| Compound | Space group | Method | Result | measured |
|---|---|---|---|---|
| monoclinic diarsenic triselenide | C2/m | r²SCAN+rVV10 | density 5.31 g/cm³; energy above competing phases 14 meV/atom; cohesive energy 2.97 eV/atom | As2Se3 (amorphous, glass): density = 4.64 g/cm³; As2Se3 (phase not stated): cohesive energy = 2.93 eV per atom (heats of formation) |
| Ba3Cd2Sc2As2O5 | I4/mmm | DFT (r2SCAN) | density 6.05 g/cm³; energy above competing phases -14 meV/atom; cohesive energy 5.10 eV/atom | - |
| Mg2Ti(CN2)N2 | I-4m2 | r²SCAN+rVV10 | density 2.68 g/cm³; energy above competing phases 163 meV/atom; cohesive energy 5.48 eV/atom | - |
| monoclinic HfMoCl8 | P2 | r²SCAN+U+rVV10 | density 3.56 g/cm³; energy above competing phases 9 meV/atom | - |
| Mn2Pd | Cmcm | DFT (r2SCAN) | density 8.05 g/cm³; energy above competing phases 20 meV/atom; cohesive energy 3.86 eV/atom; states at Fermi level 0.63 per eV per atom | - |
| tetragonal AgNOF4 | I4/m | DFT (r2SCAN) | density 3.52 g/cm³; energy above competing phases -53 meV/atom; cohesive energy 2.90 eV/atom | - |
| orthorhombic LaSn3Si3 | Pmma | DFT (r2SCAN) | density 5.45 g/cm³; energy above competing phases 294 meV/atom; cohesive energy 3.99 eV/atom; states at Fermi level 0.44 per eV per atom | - |
| trigonal ZrWSe4 | P312 | r²SCAN+rVV10 | density 6.97 g/cm³; energy above competing phases 5 meV/atom; cohesive energy 5.28 eV/atom | - |
| orthorhombic NbRu6Ga5 | Cmmm | DFT (r2SCAN) | density 10.48 g/cm³; energy above competing phases -21 meV/atom; cohesive energy 5.30 eV/atom; states at Fermi level 0.66 per eV per atom | - |
| monoclinic NiBSb2 | P2/m | r²SCAN+rVV10 | density 7.16 g/cm³; energy above competing phases 146 meV/atom; cohesive energy 4.21 eV/atom; states at Fermi level 0.31 per eV per atom | - |
| triclinic ZrMoO5 | P-1 | r²SCAN+rVV10 | density 4.69 g/cm³; energy above competing phases 60 meV/atom; cohesive energy 6.52 eV/atom | - |
| trigonal CoBTe3 | P-3 | r²SCAN+rVV10 | density 6.72 g/cm³; energy above competing phases 147 meV/atom; cohesive energy 3.73 eV/atom; states at Fermi level 0.29 per eV per atom | - |
| monoclinic Ba3Cu2Ga | P21/m | DFT (r2SCAN) | density 4.75 g/cm³; energy above competing phases 52 meV/atom; cohesive energy 2.93 eV/atom; states at Fermi level 0.80 per eV per atom | - |
| Y2ScSi2 | P4/mbm | DFT (r2SCAN) | density 4.15 g/cm³; energy above competing phases -2 meV/atom; cohesive energy 5.16 eV/atom; states at Fermi level 0.84 per eV per atom | - |
| trigonal Au4MoTe4 | P3 | r²SCAN+rVV10 | density 10.77 g/cm³; energy above competing phases 94 meV/atom; cohesive energy 3.52 eV/atom; states at Fermi level 0.29 per eV per atom | - |
| tetragonal BaYZrPdAu | P4/nmm | DFT (r2SCAN) | density 7.97 g/cm³; energy above competing phases 95 meV/atom; cohesive energy 4.47 eV/atom; states at Fermi level 0.58 per eV per atom | - |
| orthorhombic SnIr2O6 | Pnnm | r²SCAN+rVV10 | density 9.98 g/cm³; energy above competing phases 57 meV/atom; cohesive energy 5.22 eV/atom; states at Fermi level 0.35 per eV per atom | - |
| monoclinic SrFe2SiO5 | C2/c | r²SCAN+U | density 3.69 g/cm³; energy above competing phases 106 meV/atom | - |
| Ti3O4 | Pmmm | r²SCAN+U | density 4.57 g/cm³; energy above competing phases 71 meV/atom | - |
| Ba4CuInBi4 | Pnma | DFT (r2SCAN) | density 6.60 g/cm³; energy above competing phases 36 meV/atom; cohesive energy 3.24 eV/atom | - |
| tetragonal Ta2Fe6C | I4/mmm | DFT (r2SCAN) | density 10.41 g/cm³; energy above competing phases 166 meV/atom; cohesive energy 5.79 eV/atom; states at Fermi level 0.56 per eV per atom | - |
| orthorhombic BaCu3SbO5 | Immm | DFT (r2SCAN) | density 5.45 g/cm³; energy above competing phases 240 meV/atom; cohesive energy 4.28 eV/atom | - |
| cubic Mn3Pd | Pm-3n | DFT (r2SCAN) | density 7.64 g/cm³; energy above competing phases 38 meV/atom; cohesive energy 3.69 eV/atom; states at Fermi level 0.44 per eV per atom | - |
| tetragonal Ba2Ru2ZnSb4 | P-4m2 | DFT (r2SCAN) | density 7.10 g/cm³; energy above competing phases 139 meV/atom; cohesive energy 3.70 eV/atom; states at Fermi level 0.59 per eV per atom | - |